[MACE-MPA-0 (machine-learned potential)] GeLa2Rh3(10-10) surface [P63/mmc, hexagonal], film thickness 14.6 Å: surface energy = 1.11 J/m2
[optB88-vdW] Pt3Si [Pnma]: calculated band gap = 0.00 eV